Computed values

PBEsol predicts that Zr₂Ni₂Ag [P4/mbm, tetragonal] has a volume of 16 A^3/atom.
HSE06 gives Hf₃SnO₈ [P2, monoclinic] a volume of 12 A^3/atom.
MACE-MPA-0 (machine-learned potential) gives ScTiNi₆ [P4/mmm, tetragonal] a volume of 12 A^3/atom.
BEEF-vdW gives PdRh4Pt3Ag4 [Cm] a volume of 16 A^3/atom.